Calculated properties

1. Ag₄TiTe₄ (space group #121): DFT (PBEsol) electron effective mass 0.99 m₀
2. Si (space group #206), Mo_Si, substituted fraction x = 1/64: r2SCAN meta-GGA (remark: doubtful: the moment doesn't fit the electron count, so bands are partly filled on this k-mesh) total spin moment per cell 1.887 μB, max. atomic spin moment ms 1.284 μB
3. In4N3P (space group Pm), neutral P interstitial, 32-atom cell: HSE06 hybrid DFT (remark: doubtful) calculated largest gap near EF 0.595 eV
4. ZnGa₄As₄S (space group #160): DFT (PBEsol) electron effective mass 0.04 m₀
5. AuF₂ (space group #64), atomically thin sheet, 1 monolayer: SOGGA work function Φ 6.4 eV
6. (1 0 1)-oriented CaRuAsF surface (space group #129), 10.8 Å thin film: r2SCAN meta-GGA work function Φ 4.1 eV
7. (101̄0)-oriented Ba₂Ca₇ surface (space group #162), 11.9 Å thin film: DFT-LDA (remark: doubtful: it includes the strain energy of another functional's geometry) surface energy per unit area 0.5 J/m2
8. La₄Y₄Sc (space group #139): DFT (PBEsol) lattice parameter a 10.63 Å, cell length c 5.069 Å, mass density 5.546 g cm⁻³, mean nearest-neighbour (NN) spacing 3.498 Å, minimum nearest-neighbour distance 3.450 Å